ZnAu$_4$ in I4/m, #87
functional: DFT (r2SCAN)
density of states at the Fermi level: 0.27 per eV per atom

Sc$_{10}$Ge$_3$Si$_3$ in P-62m, #189
functional: DFT (r2SCAN)
density of states at the Fermi level: 0.56 per eV per atom

Sn$_2$Co$_2$Ca$_2$C in C2/m, #12
functional: DFT (r2SCAN)
density of states at the Fermi level: 0.37 per eV per atom

Nb$_6$SbTe in Pm-3, #200
functional: DFT (r2SCAN)
density of states at the Fermi level: 0.41 per eV per atom